Simulation summary

Tl2Ti4O9 [C2/m], (100) surface; r2SCAN; specific surface energy 0.13 J/m2
Dy-Y-Fe compound DyYFe$_{4}$ [F$\bar{4}$3m]; r2SCAN; density ρ 7.99 g/cm^3; density of states at the Fermi level 1.01 per eV per atom
t-Te; r²SCAN+rVV10; binding energy E$_{b}$ between chains 174 meV/Å
BaThTe$_{4}$ (barium thorium telluride) [C2/m]; r²SCAN+rVV10; elastic shear modulus 23 GPa; Young modulus 57 GPa
Zr$_{4}$SiN$_{2}$ [Cmcm], point defect $\mathrm{Cl_{i}}$; r2SCAN; excess volume of the cell with one added Cl atom over the pristine cell 18.3 Å³; change in total magnetization of the cell upon insertion of one Cl atom 0.00 μ_B
BaBiHf$_{7}$O$_{16}$ (barium bismuth hafnium oxide) [P1]; r²SCAN0; computed energy gap 2.74 eV
BaSr$_{2}$MgSi$_{2}$O$_{8}$ [P$\bar{3}$m1]; HSE06 with spin-orbit coupling where it matters, at 300 K; electron density-of-states effective mass (HSE06) 0.41 m₀
Ho-Pt-In compound HoPtIn [P$\bar{6}$2m]; r2SCAN (remark: 4f moments left out); magnetization M 0.00 μB/atom
Zn$_{2}$BeO$_{3}$ (zinc beryllium oxide) [Cmc2$_{1}$], (310) slab; r²SCAN+rVV10; specific surface energy 1.43 J/m2
BaCu$_{4}$As$_{2}$ (barium copper arsenide) [R$\bar{3}$m]; r2SCAN; ΔH$_{f}$ -0.40 eV/atom
HgBeSe$_{2}$ (mercury beryllium selenide) [Pna2$_{1}$]; HSE06; computed E$_{g}$^dir 1.96 eV
La2Ni4ZnSi3 [P-4m2]; r2SCAN; B$_{0}$ 125 GPa
Ba4Zn4N [I4/mmm]; r²SCAN+rVV10; magnetization M 0.00 μB/atom
ordered AlSb$_{0.75}$As$_{0.25}$ [P$\bar{4}$3m]; DD-r²SCANH with spin-orbit coupling; computed energy gap 1.40 eV
Zn$_{8}$Ge$_{8}$WTe$_{7}$O$_{48}$ [P312]; r²SCANh; ΔH$_{f}$ -1.50 eV/atom
ZrGeSb [P4/nmm]; r²SCAN+rVV10; elastic shear modulus 82 GPa; Young modulus 197 GPa
SbSe2 [C2/m]; DD-r²SCANH with spin-orbit coupling; DD-r2SCANH minimum direct gap minus fundamental gap 0.08 eV
Hf2CN [R-3m], (10-14) surface; the study of adsorption in HSE06+D4 (starting from r²SCAN's structures); ΔE_O* (HSE06+D4) 0.09 eV
Ba$_{3}$MgSb$_{2}$O$_{9}$ [P6$_{3}$/mmc]; HSE06; computed energy gap 4.91 eV
Cu$_{4}$Al$_{4}$(SO$_{4}$)$_{7}$(SeO$_{4}$) [Cm], (010) slab; r2SCAN (remark: perhaps lowered by a distortion); specific surface energy 0.56 J/m2
RuIn$_{15}$Ga$_{16}$Sb$_{32}$ (ruthenium indium gallium antimonide) [C2]; r²SCAN+rVV10; density ρ 5.69 g/cm^3; decomposition energy (negative if stable) 54 meV atom⁻¹; E$_{coh}$ per atom 3.04 eV/atom; density of states at the Fermi level 0.00 per eV per atom
AuCu3-type UGe$_{3}$ [Pm$\bar{3}$m]; r2SCAN; E$_{form}$ of the lowest-energy stoichiometric antisite pair 4.07 eV
LiYGe (lithium yttrium germanide) [F$\bar{4}$3m]; r²SCAN+rVV10; ΔH$_{f}$ -0.68 eV/atom
Ba$_{2}$NdSbO$_{6}$ [R$\bar{3}$], ion: Cu, by: interstitial, directions: 1; a search for hops corrected in HSE06 (with a learned potential, which alone relaxed some or all structures); lowest barrier to long-range interstitial Cu migration with the HSE06 hybrid functional 1.255 eV